Computed values

Calculations on ZnGeN<sub>2</sub> (zinc germanium nitride) (P-6m2, No. 187) (on the lattice of ZnSiN2) with PBE yield an average nearest-neighbor distance of 1.932 Å and a mean Ge-site bond distance (CN = 5) of 2.012 Å.
Calculations on cubic AlLaO3 (Pm-3m) (+3% uniaxial strain along [110], other dimensions held) with r2SCAN yield an average nearest-neighbor distance of 2.062 Å, a minimum first-shell distance around La of 2.678 Å and a longest La bond length in the first coordination shell of 2.758 Å.
With PBE, we obtain for SnCSi6 (R3m) (+1.5% biaxial strain in the (0001) plane, other dimensions held) an average nearest-neighbor distance of 2.198 Å, a minimum first-shell distance around C of 2.051 Å and a longest C bond length in the first coordination shell of 2.051 Å.
With PBEsol, we obtain for a nanosheet of Hf<sub>2</sub>TiS<sub>6</sub> (-1.5% biaxial strain in its plane) an average nearest-neighbor distance of 2.456 Å, a vertical distance between the top and bottom atoms of 3.002 Å, a minimum first-shell distance around Ti of 2.412 Å and a longest Ti bond length in the first coordination shell of 2.429 Å.
With PBEsol, we obtain for layered perovskite Sr<sub>2</sub>MoO<sub>4</sub> (I4/mmm, No. 139) (+6.75% shear strain between [001] and [100]) an average nearest-neighbor distance of 2.120 Å, a minimum first-shell distance around Mo of 1.939 Å and a longest Mo bond length in the first coordination shell of 2.098 Å.
Calculations on Ti<sub>3</sub>Ta<sub>2</sub>NbC<sub>6</sub> (P3m1, No. 156) (+2.4% biaxial strain in the (0001) plane, other dimensions held) with PBEsol yield an average nearest-neighbor distance of 2.216 Å, a minimum first-shell distance around Nb of 2.233 Å and a longest Nb bond length in the first coordination shell of 2.238 Å.
Calculations on AlGaP2 (P3m1) (+2% biaxial strain in the (0001) plane, other dimensions held) with PBE yield an average nearest-neighbor distance of 2.408 Å, a minimum first-shell distance around Al of 2.406 Å and a longest Al bond length in the first coordination shell of 2.412 Å.
With PBEsol, we obtain for W<sub>2</sub>Nb<sub>3</sub> (Fmmm, No. 69) (+2% biaxial strain in the (001) plane, other dimensions held) an average nearest-neighbor distance of 2.765 Å, a minimum first-shell distance around W of 2.703 Å and a longest W bond length in the first coordination shell of 3.268 Å.
Calculations on Cr3Si-type Mo<sub>3</sub>Al (+2.4% biaxial strain in the (001) plane, other dimensions held) with r2SCAN yield an average nearest-neighbor distance of 2.578 Å, a minimum first-shell distance around Al of 2.782 Å and a longest Al bond length in the first coordination shell of 2.832 Å.
With PBEsol, we obtain for a nanosheet of AlSbTe<sub>3</sub> an average nearest-neighbor distance of 2.860 Å, a vertical distance between the top and bottom atoms of 6.953 Å, a lattice parameter along the a axis of 4.095 Å and a mean Al-site bond distance (CN = 6) of 2.841 Å.
Calculations on rhombohedral germanium selenide (+2% biaxial strain in the (0001) plane, other dimensions held) with PBEsol yield an average nearest-neighbor distance of 2.693 Å, a minimum first-shell distance around Ge of 2.693 Å and a longest Ge bond length in the first coordination shell of 2.980 Å.
Calculations on ordered Hf<sub>0.5</sub>Zr<sub>0.5</sub>O<sub>2</sub> (I-4m2, No. 119) (+3% shear strain between [110] and [001]) with r2SCAN yield an average nearest-neighbor distance of 2.065 Å, a minimum first-shell distance around Hf of 2.061 Å and a longest Hf bond length in the first coordination shell of 2.128 Å.